Simulation summary

the loss of one H atom from adsorbed CHF₂ to the Rh(100) surface, leaving CF₂* and H* was studied in rev-vdW-DF2 (remark: not checked against measurements), where its reaction energy with each species adsorbed separately equals -0.55 eV.